crystal & space group & system & method & remark & result \\
\hline
organosilicate glass (SiCOH) in porous form (methyl:Si = 2:3, cell formula Si$_{27}$C$_{18}$O$_{45}$H$_{54}$) & - & reaction Si-CH3 + HBr → Si-Br + CH4 of one molecule with one Si-CH3 bond, one bond selected for low E$_{product}$, r = 1.84 Å, θ(Si–C–X) = 110°/111°/111°, nearest neighbors of attacked Si: 3 O and 1 C, of leaving C: 3 H and 1 Si & PBE0-D3(BJ) on r2SCAN+rVV10 geometries & not checked against measurements; the glass is a bond-switching model & initial-state energy (molecule next to the bond) referenced to the free gas and the bare glass -0.26 eV \\
ScAl & Pm-3m & Pt migration by the vacancy mechanism, on Sc's site, paired with a vacancy of Sc & optB86b-vdW on r2SCAN geometries & not checked against measurements; may not be converged with the cell's size & impurity–vacancy binding energy (positive if attractive) 0.11 eV \\